Formula & Case & Theory & Remark & Rise of the CH3 (at 6.7 fs) [Å] & Rise of the CH3 (at 14.48 fs) [Å] & Rise of the CH3 (at 25.83 fs) [Å] & Rise of the CH3 (at 40.74 fs) [Å] & Rise of the CH3 (at 63.24 fs) [Å] \\
\hline
amorphous SiO2 with 2.1 OSiMe3 and 2.1 OH per nm² & recoil ejection of CH3 from the surface, kick along the outward normal to the group CH3 as a whole, which has 1 C-Si bond to the surface and whose C lies 0.92 Å below the highest atom, 1.45 nm² cell at 0 K, one trajectory after a recoil of 4.962 eV & r2SCAN molecular dynamics & a learned potential made the glass & 0.510 & 1.01 & 1.55 & 2.02 & 2.51 \\